Calculations on a S-on-O substitution in A-site-ordered perovskite LaRu4Cu3O12 (on 1 of 24 sublattice sites) with HSE (remark: doubtful: the cell isn't fully relaxed) yield a substitution energy of 1.98 eV.

Calculations on Hf3P [I-4] with optB88-vdW yield a DOS near EF (about ±0.4 eV) of 0.697 states/eV per atom.

Calculations on Mg2AgGaSe4 [I-42m] with r²SCAN yield a conduction-band effective mass of 0.17 m₀.

Calculations on Mg2Rh4SnGe [P4/mmm] with optB88-vdW yield a DOS near EF (about ±0.4 eV) of 0.468 states/eV per atom.

With LDA, we obtain for an isolated sheet of SrGe2I6 an IP of 6.24 eV.

Calculations on a Zr-on-Ta substitution in TaAl2 [Pnma] (on 1 of 8 sublattice sites) with r²SCAN yield a substitution energy of -0.58 eV.

With SevenNet-l3i5 (machine-learned potential), we obtain for LuTi7Co8 [Cmmm] (middle pair) a pair interaction energy E_int (negative values indicate attraction) of -0.177 eV.

With PET-MAD-S 1.6 (machine-learned potential), we obtain for the (101) surface of La2Pd2Sn [P4/mbm] (12.2 Å film) a γ_surf of 1.13 J/m^2.

With GGA-PBEsol, we obtain for a vanadium-on-W substitution in monoclinic WP2 (25% V doping) a DOS near EF (about ±0.4 eV) of 0.361 states/eV per atom.

With HSE, we obtain for an isolated sheet of MnBr2 [P6_3mc] (number of layers: 2) an IP of 7.17 eV.

Calculations on the (100) surface plane of ordered In0.5Al0.5Se [I4/mcm] (d_slab = 4.1 Å) with HSE (remark: doubtful) yield a theoretical bandgap of 0.38 eV.

Calculations on a Sc-on-Pb substitution in beta-PbO2 [P4_2/mnm] (on 1 of 8 sublattice sites) with r²SCAN yield a substitution energy of -5.19 eV.

Calculations on a Fe-on-Al substitution in L10 TiAl (25% Fe doping) with r²SCAN+rVV10 yield a spin polarization near the Fermi level of 16.85 %, a net spin magnetic moment per cell of 1.232 μ_B and a largest single-site spin moment (m_max) of 2.543 μ_B.

With r²SCAN+SOC, we obtain for the (010) surface plane of NbMo4 [Fmmm] (d_slab = 9.0 Å) a DOS near EF (about ±0.2 eV) of 0.832 states/eV per atom.

With HSE, we obtain for the (110) surface plane of Pd4NiIn5 [P4/mmm] (d_slab = 9.1 Å) a DOS near EF (about ±0.2 eV) of 0.304 states/eV per atom.

With HSE03, we obtain for a neutral missing F atom (4-fold site) in Cs2KCdF6 [C2/m] (cell size N_atoms = 30) a DOS near EF (about ±0.4 eV) of 0.464 states/eV per atom.